Calculated properties

NbHfTe₄ (P6̄m2), neutral antisite Te on the Nb sublattice (TeNb), supercell of 24 atoms
functional: rev-vdW-DF2
electronic DOS in a window of about ±0.4 eV centered on the Fermi energy: 0.537 states/eV per atom

Pb2SnS2Se (Cm)
functional: PBE
remark: doubtful
m_h* (harmonic average over directions): 0.204 m₀

(110)-oriented LiH surface (Fm3̄m), 5.6 Å thick
functional: PBE+D3
ionization energy: 4.45 eV

BiSb₃Te₆ (Cm), neutral Sb vacancy defect (VSb) (site 1 of 3), supercell of 30 atoms
functional: PBE+D3(BJ)
remark: doubtful
net spin magnetic moment per cell: 0.360 Bohr magnetons
largest local magnetic moment (spin contribution): 0.026 Bohr magnetons

Na₂CuAgCo₄O₈ (P1̄)
functional: r2SCAN
ΔE_mix vs. C2/m NaAgCo₂O₄ and C2/m NaCuCo₂O₄: 11.28 meV per atom

zinc-blende GaN, N-site P (PN), 1 out of 27
functional: r2SCAN
lattice parameter a: 4.534 Å
average distance from the impurity site to the 4 nearest atoms: 2.188 Å
lattice volume change on a per-atom basis: 2.451 %

Fe2O3 (R-3c), (0001) surface, 8.8 Å film
functional: PBEsol
work function Φ: 3.74 eV
experiment: Fe2O3 (α, R-3c): work function 5.4 eV (single crystal, (0001) face, polished and annealed)

Hf₅NbC₆ (C2/m)
functional: PET-MAD-S 1.6 (machine-learned potential)
arithmetic mean of the Voigt and Reuss shear moduli: 173.8 GPa
VRH Young's modulus: 417.3 GPa
Poisson's ratio (Hill): 0.201
longitudinal acoustic velocity (polycrystalline average): 6.227 km/s
polycrystalline shear wave velocity: 3.811 km/s
Debye temperature from elastic wave velocities: 543.7 K